amorphous Ga-Zn oxide (Ga:Zn = 1:1), O atom (neighbours Ga at 1.83 Å (which has 5 O), Ga at 1.90 Å (5 O), Zn at 2.18 Å (6 O)), defect-free, quenched sample 4, 1 eV broadening, energy scale calibrated to ZnO's measured peak by r2SCAN with half a core hole (remark: not checked against measurements; a learned potential made the glass) → X-ray absorption cross-section σ at O K-edge peak 1 of 2 1.26 Mb, O K-edge XANES peak height (absolute cross section, 2nd of 2 peaks) 0.75 Mb
amorphous phase of InGaZnO4 (270 K/ps quench), O atom (neighbours Ga at 1.86 Å (which has 4 O), Zn at 2.06 Å (5 O), In at 2.22 Å (6 O)), quenched structure 7, no defects, broadening of 1 eV, energy axis shifted so the ZnO peak matches experiment by LAK with a full core hole on r2SCAN geometries (remark: not checked against measurements; a learned potential made the glass) → X-ray absorption cross-section σ at O K-edge peak 1 of 4 1.20 Mb, O K-edge XANES peak height (absolute cross section, 2nd of 4 peaks) 0.80 Mb, σ_abs at the 3rd of 4 O K-edge peaks 0.48 Mb, O K-edge NEXAFS peak height (absolute cross section, 4th of 4 peaks) 0.36 Mb
amorphous indium-gallium oxide (2:1 In:Ga), O atom (neighbours Ga at 1.83 Å (which has 5 O), In at 2.03 Å (5 O), In at 2.14 Å (5 O)), quenched structure 4, no defects, broadening of 1 eV, energy axis shifted so the ZnO peak matches experiment by r2SCAN with half a core hole (remark: not checked against measurements; a learned potential made the glass) → X-ray absorption cross-section σ at O K-edge peak 1 of 4 0.71 Mb, O K-edge XANES peak height (absolute cross section, 2nd of 4 peaks) 1.13 Mb, σ_abs at the 3rd of 4 O K-edge peaks 0.96 Mb, O K-edge NEXAFS peak height (absolute cross section, 4th of 4 peaks) 0.40 Mb
amorphous indium-gallium oxide (1:2 In:Ga), O atom (neighbours Ga at 1.87 Å (which has 4 O), Ga at 1.91 Å (4 O), Ga at 1.93 Å (4 O)), quenched structure 2, no defects, broadening of 1 eV, energy axis shifted so the ZnO peak matches experiment by r2SCAN with a full core hole (remark: not checked against measurements; a learned potential made the glass) → X-ray absorption cross-section σ at O K-edge peak 1 of 2 1.42 Mb, O K-edge XANES peak height (absolute cross section, 2nd of 2 peaks) 0.91 Mb
amorphous In-Ga-Zn oxide (In:Ga:Zn = 2:3:1), O atom (neighbours Ga at 1.80 Å (which has 5 O), In at 2.03 Å (6 O), In at 2.11 Å (6 O); 3.92 Å from the defect) at an O vacancy (charge 0; the missing O was bonded to 1 In, 1 Ga and 2 Zn; nearest metals Ga at 1.3 Å, Zn at 1.8 Å, Zn at 1.9 Å, In at 2.4 Å and In at 3.3 Å), 1 eV broadening, energy scale calibrated to ZnO's measured peak by LAK with a full core hole on r2SCAN geometries (remark: not checked against measurements; a learned potential made the glass) → X-ray absorption cross-section σ at O K-edge peak 1 of 2 1.07 Mb, O K-edge XANES peak height (absolute cross section, 2nd of 2 peaks) 0.35 Mb
amorphous In-Ga-Zn oxide (In:Ga:Zn = 1:4:1), O atom (neighbours Ga at 1.84 Å (which has 4 O), Zn at 1.98 Å (4 O), Zn at 2.09 Å (4 O), Zn at 2.16 Å (4 O)), defect-free, quenched sample 8, 1 eV broadening, energy scale calibrated to ZnO's measured peak by LAK with a full core hole on r2SCAN geometries (remark: not checked against measurements; a learned potential made the glass) → X-ray absorption cross-section σ at O K-edge peak 1 of 3 1.11 Mb, O K-edge XANES peak height (absolute cross section, 2nd of 3 peaks) 0.90 Mb, σ_abs at the 3rd of 3 O K-edge peaks 0.33 Mb
amorphous In-Ga-Zn oxide (In:Ga:Zn = 2:1:3), O atom (of a hydroxyl; neighbours Zn at 1.98 Å (which has 4 O), Zn at 2.00 Å (4 O), Zn at 2.09 Å (4 O); H at 1.022 Å; 1.02 Å from the defect) at interstitial H (charge +1; as a hydroxyl; nearest metals Zn at 2.3 Å, Zn at 2.3 Å, Zn at 2.7 Å, Zn at 2.7 Å and Ga at 2.8 Å), 1 eV broadening, energy scale calibrated to ZnO's measured peak by r2SCAN with a full core hole (remark: not checked against measurements; a learned potential made the glass) → X-ray absorption cross-section σ at O K-edge peak 1 of 2 1.11 Mb, O K-edge XANES peak height (absolute cross section, 2nd of 2 peaks) 1.21 Mb
amorphous gallium-zinc oxide (2:1 Ga:Zn), O atom (neighbours Ga at 1.94 Å (which has 4 O), Ga at 1.96 Å (4 O), Ga at 1.99 Å (4 O)), quenched structure 3, no defects, broadening of 1 eV, energy axis shifted so the ZnO peak matches experiment by LAK with a full core hole on r2SCAN geometries (remark: not checked against measurements; a learned potential made the glass) → X-ray absorption cross-section σ at O K-edge peak 1 of 2 1.58 Mb, O K-edge XANES peak height (absolute cross section, 2nd of 2 peaks) 0.80 Mb